DFT results

LiCrO3F (C2/m); DFT-r2SCAN; energy above the convex hull 52 meV per atom; crystal binding energy relative to isolated atoms 4.53 eV/atom; mass density 2.56 g cm⁻³
Rb3Sc3PaS8 (R-3m); r2SCAN+rVV10; E_form -2.00 eV/atom
Ba3Pd4Bi2 (C2/m); r2SCAN+rVV10; distance between nearest palladium atoms 2.75 Å; minimum palladium–bismuth bond distance d_min 2.79 Å; minimum barium–palladium bond distance d_min 3.07 Å
Cs4B9Se9 (P-1); r2SCAN+rVV10; conduction-band effective mass 2.70 m_0
C10H12IN3 (P-1); r2SCAN+rVV10; calculated smallest direct gap including spin–orbit coupling (SOC) 1.67 eV
Sr2Au9Bi (R-3m); DFT-r2SCAN; real permittivity ε′ at 633 nm -9.1; imaginary permittivity ε″ at 633 nm 20
ThRhSb (F-43m); DFT-HSE06; calculated band gap 1.19 eV
Ni4InSe8 (F-43m); DFT-r2SCAN; plasma energy ħω_p 2.27 eV; root-mean-square Fermi velocity 3.89 ×10⁵ m/s; ρλ 39.8 ×10⁻¹⁶ Ω m²; degree of transport spin polarisation 77 %
VRhIr2 (Cmcm); DFT-r2SCAN; DOS at EF 0.40 per eV per atom
Fe7Co2 (P-3m1); DFT-r2SCAN; real permittivity ε′ at 633 nm -1.7; imaginary permittivity ε″ at 633 nm 22
Cs3Fe2Cl9 (P-3m1); r2SCAN+U+rVV10; me* (∥ ab) 2.5 m_0; effective electron mass in the c direction 21 m_0
Tl5GaCl8 (F-43m); r2SCAN+rVV10; energy separation ΔE to the next valence band 0.16 eV
In2TaF8 (P-1); r2SCAN+rVV10; C44 16.4 GPa; C55 5.1 GPa; C66 4.9 GPa; C14 -1.8 GPa; C15 6.0 GPa; C16 2.3 GPa
YSc2Pt2In3 (Amm2); DFT-r2SCAN; average QTAIM charge of Y 1.66 e; average QTAIM charge of Sc 1.60 e; average QTAIM charge of Pt -1.82 e; average QTAIM charge of In -0.41 e
SnTe2 (I-42d); r2SCAN+rVV10; bulk modulus B 18 GPa
ThCu2 (P6/mmm); DFT-r2SCAN (remark: metallic, and in good metals electrons carry most of the heat); electronic thermal conductivity from the Wiedemann–Franz law at 300 K 30 W/mK; Pugh's ratio B/G 3.31; longitudinal sound velocity vL 3.71 km s⁻¹; shear-wave speed cs 1.72 km s⁻¹; mean sound velocity vm 1.94 km s⁻¹; Debye temp. 216 K; minimum lattice contribution to the thermal conductivity 0.56 W/mK
Au3InSb (Cmcm); DFT-r2SCAN; free-carrier plasma energy without interband screening 4.81 eV; unscreened plasma energy (minimum over polarisation directions) 3.38 eV; lowest plasmon energy 10.51 eV; −Re(ε)/Im(ε) at a wavelength of 633 nm 0.36; opaque-surface solar absorptance α_sol 36 %; luminous transmittance of a 10 nm thick film 25 %
Ba2Pd8P (Amm2); DFT-r2SCAN; CIE 1976 lightness 78; CIELAB a* -1; b* coordinate in CIELAB colour space 2; chroma (C*ab) 2
V2Pd8Al (C2/m); DFT-r2SCAN; C46 -0.7 GPa
HfRhGe (P-62m); DFT-r2SCAN; Hf 5d contribution to N(EF) in states per eV per Hf atom 0.71; Rh 4d contribution to N(EF) in states per eV per Rh atom 0.68; Ge 4s contribution to N(EF) in states per eV per Ge atom 0.026; Ge 4p contribution to N(EF) in states per eV per Ge atom 0.20
Ni(O2)F (C2221); DFT-HSE06; highest Ni on-site moment magnitude within atom-centered spheres 1.55 μ_B; highest O on-site moment magnitude within atom-centered spheres 0.24 μ_B
Cs4Br3Cl (Cmmm); r2SCAN+rVV10; minimum cesium–chlorine bond distance d_min 3.51 Å; minimum cesium–bromine bond distance d_min 3.58 Å
AgI4 (P1); r2SCAN+rVV10 shifted to the HSE06 gap; calculated excess of the optical onset over the energy gap 0.29 eV; direct optical absorption onset E_onset at 10 μm⁻¹ 2.24 eV; ideal solar cell efficiency for a 0.5 μm thick absorber with direct absorption only 19.0 %
MoCl4 (P-31m); r2SCAN+U+rVV10; energy above the convex hull 5 meV per atom; mass density 3.14 g cm⁻³; vs experimental value: MoCl4 (phase not stated): density 3.2 g/cm³